Compound; Space group; System; Theory; Result
Y5In4; Pnma; -; DFT-r2SCAN; total magnetic moment per atom 0.00 Bohr magnetons per atom
MgTlAs; P2_1/m; temperature: 300; DFT-r2SCAN; "κ_L along the highest-κ direction at 300 K (r2SCAN, BTE) 1.35 W/m-K; average LTC at 300 K excluding isotope scattering, from r2SCAN Boltzmann transport calculations 1.18 W/m-K; four-phonon contribution to the total scattering rate of heat-carrying phonons at 300 K (BTE, r2SCAN) 13.0 %; mean free path above which phonons carry half of the heat at 300 K (Boltzmann transport, r²SCAN) 8.2 nm; lattice thermal conductivity along the a axis at 300 K from the Boltzmann transport equation with r2SCAN 1.33 W/m-K; b-axis lattice thermal conductivity at 300 K from the Boltzmann transport equation with r2SCAN 1.33 W/m-K"
Ba5Ga2; Ibam; -; DFT-PBEsol; "ρ 5.03 g cm⁻³; ΔE vs. competing phases 33 meV atom⁻¹; DOS at E_F 0.40 per eV per atom"
(110)-oriented TaPtAl surface; F-43m; -; DFT-r2SCAN; surface energy γ 2.59 J m-2
La12Pd24Zn8Ga; Pm-3m; H_{i}; DFT-r2SCAN; "H binding energy (one added atom) 0.61 eV; lattice volume expansion due to a single hydrogen interstitial -3.3 Å^3; M_tot(host cell + one H atom) − M_tot(host cell) 0.00 μB"
Zr4RhIn; P4/mmm; -; DFT-r2SCAN; average volume per atom 20.8 Å^3/atom
Ta41Si23; P422; neutral Ta vacancy, Ta-rich; DFT-r2SCAN; defect formation energy 0.82 eV
BaLaHOF2; R-3m; K on Ba's site; the study of a defect (r2SCAN+rVV10, against HSE06's band edges); dopant formation energy at mid-gap 1.22 eV